Computed values

When CaGeF6 (space group Fm-3m) is calculated with TM, the E_f is -3.09 eV atom⁻¹.